Computed values

Calculations on the reaction CF3C(O)2CHC(CF3)O* → CHC(CF3)O* + CF3C(O)O* on Ru(0001) with RPBE//rev-vdW-DF2 (remark: not checked against measurements) yield a reaction energy (each species adsorbed separately) of -1.29 eV.